Within r2SCAN with HSE06 band edges, the interface between ReO<sub>3</sub> and SiGe(110) (remark: this method failed its lab check) is found to have an electron barrier of 0.88 eV and a hole barrier of 0.16 eV.
Within r2SCAN+rVV10 with HSE06 band edges, P4/mmm TiAl(101) on R-3c AlF3(10-11) (remark: this method failed a lab check: a barrier's change between two metals on one substrate) is found to have an electron barrier of 3.26 eV and a hole barrier of 7.48 eV.
the interface between CuTe and c-BN(110) was studied in r2SCAN with HSE06 band edges (remark: this method failed its lab check), where its electron barrier equals 2.73 eV and its hole barrier equals 3.06 eV.
Within r2SCAN with HSE06 band edges, the interface between PdSi and AlGaN<sub>2</sub>(000-1) (remark: this method failed its lab check) is found to have an electron barrier of 2.00 eV and a hole barrier of 2.18 eV.
Within r2SCAN with HSE06 band edges, the interface between TiRu and AlSb(001) (remark: this method failed its lab check) is found to have an electron barrier of 1.02 eV and a hole barrier of 0.55 eV.
NdScO<sub>3</sub>(001) contacted by tetragonal MoO<sub>2</sub>(100) was studied in r2SCAN+rVV10 with HSE06 band edges (remark: this method failed a lab check: a barrier's change between two metals on one substrate; 4f levels left out), where its electron barrier equals 3.57 eV and its hole barrier equals 2.55 eV.
RbH(100) contacted by ScAl<sub>3</sub>(111) was studied in r2SCAN+rVV10 with HSE06 band edges (remark: this method failed a lab check: a barrier's change between two metals on one substrate), where its electron barrier equals 0.88 eV and its hole barrier equals 3.03 eV.
Ir2P on SiGe(001) was studied in r2SCAN with HSE06 band edges (remark: this method failed its lab check), where its electron barrier equals 0.53 eV and its hole barrier equals 0.50 eV.
Within r2SCAN with HSE06 band edges, the interface between Ni<sub>2</sub>Ga<sub>3</sub> and diamond(111) (remark: this method failed its lab check) is found to have an electron barrier of 4.30 eV and a hole barrier of 1.00 eV.
InGaSb<sub>2</sub>(100) [zincblende (110)] contacted by TaGe<sub>2</sub>(0001) was studied in r2SCAN+rVV10 with HSE06 band edges (remark: this method failed a lab check: a barrier's change between two metals on one substrate), where its electron barrier equals 0.06 eV and its hole barrier equals 0.06 eV.
Within r2SCAN with hybrid band edges, a film of a-Al<sub>0.9</sub>Sr<sub>0.1</sub>O<sub>1.45</sub> on 4H-SiC (remark: a learned potential made the glass; this method failed a lab check: barrier for electrons) is found to have an electron barrier of 0.555 eV.
Sc5Pb3 on AlN(0001) was studied in r2SCAN with HSE06 band edges (remark: this method failed its lab check), where its electron barrier equals 2.10 eV and its hole barrier equals 3.50 eV.